[RPBE] a single Cu adatom on Ti(0001) under 3% of biaxial compression (remark: not checked against measurements; the clean slab's structure differs between functionals): ΔE_hop, easy direction = 0.003 eV
[RPBE//rev-vdW-DF2] the reaction Al(CH3)3* → Al(CH3)2* + CH3* on Al/Ru-terminated RuAl(110) (remark: further bonds break past the saddle): forward barrier Ea,fwd, referenced to the adsorbed reactant = 0.11 eV, energy of the activated complex relative to the reactant in the gas phase = -0.61 eV
[DFT (PBEsol)] tungsten [Im-3m], kink in the [1-11]-oriented step on the (110) surface, modeled as a stepped and kinked (13 11 -4) surface, not reconstructed, inter-kink distance = 9.1 Å, terrace width = 9.3 Å: decrease in kink formation energy upon structural relaxation = 230 meV, number of missing neighbors within 3.28 Å per kink, in excess of those of the straight step = 1.33
[HSE06-D3(BJ)//r2SCAN+rVV10] β-Si3N4(0001) (F: 6.0 nm⁻², NH: 6.0 nm⁻²), etch step (*N)2SiF2 + FNO(g) → (*N)SiF3 + *N(NO) (FNO breaking the Si-N back bond; once the site has reacted with 1 HF; the site also has a dative bond to *NH2), 1.50 nm² surface cell (remark: one edge is a state of the slab's back): calculated electronic gap of the starting thin slab model, counting surface states = 5.00 eV, E_HOMO (slab, before reaction, vs. vacuum) = -7.13 eV, lowest unoccupied level of the slab relative to the vacuum level before reaction = -2.13 eV, calculated post-reaction thin-slab bandgap (products adsorbed, surface states included) = 4.36 eV
[r2SCAN+rVV10//rev-vdW-DF2] Al(iPr-amd)(CH3)(ads) → Al(CH3)(ads) + iPr-amd(ads) on NiAl(100) with Al termination, iPr-amd: N,N'-diisopropylacetamidinate (remark: this method puts whole depositions too far uphill): surface reaction energy ΔE, each adsorbate in its own cell = -0.42 eV
[r2SCAN on HSE06 geometries] 4H-silicon carbide, magnesium–arsenic defect pair (Mg_Si–As_Si), 4H polytype, charge +1, spin 1, on the hexagonal site of Si and the quasi-cubic site of Si, about Cs symmetry, nucleus: Si with 4 C at 1.85 to 1.89 Å, 3.77 Å from the atom with the most spin, mean of 2 alike (remark: the isotropic part lacks core polarization): Si-29 contact hyperfine constant = 12.1 MHz, ²⁹Si dipolar hyperfine coupling T (A∥ = a_iso + 2T) = -1.05 MHz
[r2SCAN on HSE06 geometries] alpha-gallium nitride, tungsten interstitial defect (W_i), charge +1, spin 1/2, about Cs symmetry, nucleus: Ga with 4 N at 1.93 to 1.96 Å, 4.01 Å from the atom with the most spin, mean of 2 alike (remark: the sign means little, as η is near 1): ⁶⁹Ga nuclear quadrupole coupling eQV_zz/h = 8.88 MHz
[r2SCAN ΔSCF on r2SCAN+rVV10 geometries] bare NiSi(010), in the setting Pnma, whose b is the shortest axis, C atom (bonded to 2 H, N and C; C-N 1.47 Å, C-C 1.52 Å; one of 2 alike) of intact adsorbed SiH2(NEt2)2, coverage 0.44 per nm² (remark: not checked against measurements; the thin slab distorts; the surface is metastable, as it has a lower form): initial-state part of the C 1s shift (relative to C bonded to 2 H, N and C in gaseous SiH2(NEt2)2, after adding the adsorbate-free surface's work function) = 1.22 eV
[r2SCAN molecular dynamics] initially adsorbate-free Mo(110) slab with Br added at an areal density of 1.2 nm⁻², recoil ejection of Br from the surface, outward normal impulse on an outermost bromine atom bound to the surface via 3 molybdenum neighbors, recoil energy 4.379 eV, one trajectory in a 0.84 nm² simulation cell at 0 K: peak restoring force on Br = 1.91 eV/Å, Br rise at F_max = 0.70 angstrom, polar ejection angle θ as the Br clears the surface = 3 degrees, parallel kinetic energy E∥ of Br on clearing the surface = 0.00 eV, instantaneous kinetic energy of the substrate atoms as the Br breaks clear = 0.08 eV, max atomic displacement (slab atoms, at the time of Br escape) = 0.17 angstrom
[LAK on r2SCAN geometries] amorphous oxide of Ga and Zn in the atomic ratio 1:1, Zn atom (with a share of the trapped electrons; neighbours O at 1.94 and 1.98 Å; nearest metal Zn at 2.58 Å; 2.56 Å from the defect) at an O vacancy holding one H (charge -1; as H on metal; the missing O was bonded to 1 Ga and 3 Zn; nearest metals Ga at 1.8 Å, Zn at 2.6 Å, Zn at 2.6 Å, Zn at 2.7 Å and Ga at 2.8 Å) (remark: such values missed their lab check; a learned potential made the glass; metals trap two of the electrons; includes a lasting rearrangement of the glass): QCC C_Q for Zn-67 = 41.8 MHz, asymmetry parameter of the nuclear quadrupole interaction = 0.53
[RPBE at r2SCAN's lattice] zinc-blende AlAs [F-43m], O on As's site next to a vacancy of Al, charge 0, C3v symmetry (remark: the ground state's spin is unsure): average distance between the defect O and its 3 neighbouring Al atoms in a supercell of 64 lattice sites sampled at a single k-point = 1.929 angstrom
[r2SCAN on HSE06 geometries] 2H-aluminum nitride, osmium dopant on an aluminum site (Os_Al), charge -1, spin 1, about C3v symmetry, nucleus: Os with 4 N at 2.11 to 2.17 Å, part of the defect and with the most spin (remark: transition-metal guests' couplings missed their lab check; the orbital term is left out, and may be large; the isotropic part lacks core polarization; in a test radical the isotropic part was over 25% off the all-electron value): b(¹⁸⁹Os) (with A∥ = a + 2b) = -73.0 MHz